First-principles data

Crystal & Space group & System & Method & Mean distance from C to 2 Al neighbours (for the defect's C) [Å] & Net spin moment [μB] \\
\hline
α-Al$_{2}$O$_{3}$ & R$\bar{3}$c & defect pair of a C substitutional on O and a Zr substitutional on Al, q = -1, point group C1 & r²SCAN & 1.872 & 0 \\